DFT results

compound	space group	case	method	result
PbTiSe$_3$	R3m, No. 160	-	r2SCAN+rVV10	average DOS within approximately ±0.4 eV of the Fermi level 0.391 states/eV per atom
NaSr3IrO6	R-3c	-	PBEsol	average DOS within approximately ±0.4 eV of the Fermi level 0.385 states/eV per atom; spin polarization near the Fermi level -57.12 %; largest local spin magnetic moment μ$_{spin}$ 0.807 Bohr magnetons
iridium oxide	P4$_2$/mnm, No. 136	neutral iridium vacancy, 24 atoms/cell	PBEsol	average DOS within approximately ±0.4 eV of the Fermi level 0.556 states/eV per atom
Ru3RhAl4	Im-3m	-	PBEsol	average DOS within approximately ±0.4 eV of the Fermi level 0.654 states/eV per atom
W2V2S7Te	P3m1	P substituting for S (site 7 of 7), 14.3% P	PBE+D3(BJ)	average DOS within approximately ±0.4 eV of the Fermi level 0.552 states/eV per atom; spin polarization near the Fermi level -16.79 %; net magnetic moment of the simulation cell (spin only) 1.462 Bohr magnetons; largest local spin magnetic moment μ$_{spin}$ 0.765 Bohr magnetons
Ni$_2$Al$_5$	P6$_3$/mmc, No. 194	silver substituting for nickel (9-fold site), substituted fraction x = 1/8	PBEsol	average DOS within approximately ±0.4 eV of the Fermi level 0.337 states/eV per atom
tantalum disilicide	Fddd, No. 70	neutral tantalum vacancy, 36 atoms/cell	PBE	average DOS within approximately ±0.4 eV of the Fermi level 0.313 states/eV per atom
NbSiC$_2$	P3m1, No. 156	molybdenum substituting for niobium (site 2 of 2), substituted fraction x = 1/8	r2SCAN+D3(BJ)-ATM	average DOS within approximately ±0.4 eV of the Fermi level 0.289 states/eV per atom
ordered Sn$_{0.25}$Ge$_{0.75}$	Cm, No. 8	neutral germanium vacancy (site 8 of 9), 24 atoms/cell	LDA	average DOS within approximately ±0.4 eV of the Fermi level 0.219 states/eV per atom
Hf$_2$Zr$_2$CN$_3$	R$\bar{3}$m, No. 166	-	PBE	average DOS within approximately ±0.4 eV of the Fermi level 0.289 states/eV per atom
ordered Hf$_{0.25}$Ti$_{0.75}$Si	Pm, No. 6	germanium substituting for silicon (site 4 of 4), 25% Ge doping	PBE	average DOS within approximately ±0.4 eV of the Fermi level 0.404 states/eV per atom
WMoTe4	Pm	-	PBE+D3(BJ)	average DOS within approximately ±0.4 eV of the Fermi level 0.331 states/eV per atom
ordered Ta$_{0.5}$Nb$_{0.5}$C	P$\bar{6}$m2, No. 187	molybdenum substituting for niobium, substituted fraction x = 1/8	PBEsol	average DOS within approximately ±0.4 eV of the Fermi level 0.404 states/eV per atom
Li$_2$Ga$_2$AlSn	Cm, No. 8	-	PBEsol	average DOS within approximately ±0.4 eV of the Fermi level 0.287 states/eV per atom
ScMnSi	P-62m	As substituting for Si (next to 3 Mn and 6 Sc), 11.1% As	PBE	average DOS within approximately ±0.4 eV of the Fermi level 0.557 states/eV per atom; spin polarization near the Fermi level -20.71 %; net magnetic moment of the simulation cell (spin only) 18.82 Bohr magnetons; largest local spin magnetic moment μ$_{spin}$ 2.557 Bohr magnetons
LiPd2Sn	Fm-3m	Cu substituting for Pd, 1 in 16	AM05	average DOS within approximately ±0.4 eV of the Fermi level 0.388 states/eV per atom